DFT results

[r2SCAN+U] CaMn₂SnO₆ in P2₁, monoclinic (remark: the magnetic order is undecided): net magnetization = 0.8 μB per atom
[DFT-r2SCAN] Sc₂TiO₅ in Cmc2₁, orthorhombic: net magnetization = 0.0 μB per atom
[DFT-r2SCAN] Ta2ReB2 in P4/mbm: net magnetization = 0.0 μB per atom
[r2SCAN+U] Cr₅(PO₄)₄ in P1̄, triclinic (remark: the magnetic order is undecided): net magnetization = 0.2 μB per atom